Calculated properties

| Compound | System | Theory | Remark | ¹¹⁵In nuclear quadrupole coupling constant (C_Q) [MHz] |
|---|---|---|---|---|
| low-density a-InGaZnO4 (ρ = 5.53 g/cm³) | In atom (bonded to 5 O at 2.05 to 2.27 Å), no defects, quench #4 | HSE06 on r2SCAN geometries | such values missed their lab check, which had only other elements; a learned potential made the glass; the sign means little, as η is near 1 | 251 |